Calculations on SiHCl3 adsorbate on a clean amorphous InGaZnO4 substrate (coverage 0.86 per nm², reacted: split into SiHCl2 (on O and Zn) and Cl (on Ga), 1 Si-Cl bond opened) with r2SCAN+rVV10 (remark: not checked against measurements; one small patch, and a learned potential made the glass; other products may be lower) yield a reactive adsorption energy from the gas (negative if exothermic) of -3.10 eV.